K2TeS3 (Cc, #9) (fixed Ag2TeS3 cell) was studied in HISS, where its calculated direct gap Eg,dir equals 2.456 eV.

AgIn2S3I (Cm, #8) was studied in DD-r2SCANH, where its calculated direct gap Eg,dir equals 2.313 eV.

Within hybrid DFT (HSE06), MgTiN2 (R-3m, #166) (ε_biax = +3% in the (0001) plane, all other strains zero) is found to have a calculated direct gap Eg,dir of 2.489 eV, a strain-induced change in total energy of 30.45 meV atom⁻¹ and an average in-plane stress (tensile positive) of 16.53 GPa.

Within DFT (PBEsol), PtZnC4N4 (P42/mcm, #132) is found to have a calculated direct gap Eg,dir of 4.152 eV.